Simulation summary

Q: What does r2SCAN+U give for MnTa2O6 [P-31m]?
A: The NN Ta–O separation is 1.99 angstrom and the NN Mn–O separation is 2.24 angstrom.

Task: estimate the r²SCAN result for La2ScInO6 [P2_1/c].
Answer: NN Sc–O separation 2.09 angstrom, NN In–O separation 2.16 angstrom and NN La–O separation 2.38 angstrom

Task: estimate the r²SCAN result for HgScPuO6 [P-31c].
Answer: NN Pu–O separation 2.00 angstrom, NN Sc–O separation 2.11 angstrom and NN Hg–O separation 2.38 angstrom

Task: estimate the r2SCAN+rVV10 result for RbGeTaSe5 [P-1].
Answer: NN Ge–Se separation 2.33 angstrom, NN Ta–Se separation 2.45 angstrom and NN Rb–Se separation 3.50 angstrom

Q: What does r²SCAN give for NaAgRhF6 [P4_2nm]?
A: The NN Rh–F separation is 1.93 angstrom, the NN Na–F separation is 2.24 angstrom and the NN Ag–F separation is 2.25 angstrom.

Q: What does r²SCAN give for LaMgRhGe2 [I-4m2]?
A: The nearest-neighbour spacing d(Ge–Ge) is 2.55 angstrom, the NN Mg–Ge separation is 2.60 angstrom, the NN Rh–Ge separation is 2.60 angstrom and the NN La–Ge separation is 3.24 angstrom.

Q: What does r2SCAN+rVV10 give for C15H16INORu [P-1]?
A: The NN H–C separation is 1.08 angstrom, the NN C–O separation is 1.16 angstrom, the NN N–C separation is 1.35 angstrom, the nearest-neighbour spacing d(C–C) is 1.38 angstrom, the NN Ru–C separation is 1.84 angstrom and the NN Ru–I separation is 2.74 angstrom.

Task: estimate the r2SCAN+rVV10 result for C3H6N10O [P2_1/c].
Answer: NN H–N separation 1.02 angstrom, NN O–N separation 1.27 angstrom, nearest-neighbour spacing d(N–N) 1.29 angstrom and NN C–N separation 1.33 angstrom

Q: What does r²SCAN give for Sc5NiIr4 [P4/mmm]?
A: The NN Sc–Ni separation is 2.75 angstrom and the NN Sc–Ir separation is 2.77 angstrom.

Task: estimate the r²SCAN result for La12MgCu5 [Immm].
Answer: nearest-neighbour spacing d(Cu–Cu) 2.55 angstrom, NN La–Cu separation 2.92 angstrom and NN La–Mg separation 3.58 angstrom

Task: estimate the r2SCAN+U+rVV10 result for TlCo2SnCl8 [R-3].
Answer: NN Co–Cl separation 2.20 angstrom, NN Sn–Cl separation 2.61 angstrom and NN Tl–Cl separation 3.57 angstrom

Q: What does r²SCAN give for Rb3MnH8 [P6_3mc]?
A: The NN Mn–H separation is 1.56 angstrom and the NN Rb–H separation is 2.86 angstrom.

Task: estimate the r²SCAN result for La3ZnGa2 [P4/mmm].
Answer: NN La–Ga separation 3.23 angstrom and NN La–Zn separation 3.27 angstrom

Task: estimate the r2SCAN+rVV10 result for Li2SrSnBr6 [C2/c].
Answer: NN Li–Br separation 2.50 angstrom, NN Sn–Br separation 2.80 angstrom and NN Sr–Br separation 3.00 angstrom

Task: estimate the r²SCAN result for ordered Sr0.5Ca0.5Ir2 [F-43m].
Answer: nearest-neighbour spacing d(Ir–Ir) 2.69 angstrom, NN Ca–Ir separation 3.16 angstrom and NN Sr–Ir separation 3.16 angstrom

Task: estimate the r²SCAN result for Ni2Sn3 [P6_3/mmc].
Answer: nearest-neighbour spacing d(Ni–Ni) 2.52 angstrom and NN Ni–Sn separation 2.59 angstrom

Q: What does r2SCAN+U+rVV10 give for CsKCoBr4 [P21/m]?
A: The NN Co–Br separation is 2.39 angstrom, the NN K–Br separation is 3.27 angstrom and the NN Cs–Br separation is 3.53 angstrom.

Task: estimate the r²SCAN result for Ag2SeO4 [I-42m].
Answer: NN Se–O separation 1.66 angstrom and NN Ag–O separation 2.37 angstrom

Q: What does r2SCAN+rVV10 give for FrNaHgSe2 [Cmme]?
A: The NN Hg–Se separation is 2.45 angstrom, the NN Na–Se separation is 2.89 angstrom and the NN Fr–Se separation is 3.83 angstrom.

Task: estimate the r²SCAN result for KLiCN2 [P2/c].
Answer: NN C–N separation 1.24 angstrom, NN Li–N separation 2.10 angstrom and NN K–N separation 2.84 angstrom

Q: What does r²SCAN give for CaLa2Au3 [P4/mmm]?
A: The NN La–Au separation is 3.20 angstrom and the NN Ca–Au separation is 3.22 angstrom.

Q: What does r²SCAN give for Hf2Nb2Ru [I4/mmm]?
A: The nearest-neighbour spacing d(Nb–Nb) is 2.76 angstrom and the NN Hf–Ru separation is 2.82 angstrom.

Task: estimate the r2SCAN+rVV10 result for CuSH [P2_1].
Answer: NN H–S separation 1.36 angstrom and NN Cu–S separation 2.19 angstrom

Q: What does r²SCAN give for Cs2ReClF6 [C2/m]?
A: The NN Re–F separation is 1.87 angstrom, the NN Cs–F separation is 3.21 angstrom and the NN Cs–Cl separation is 3.53 angstrom.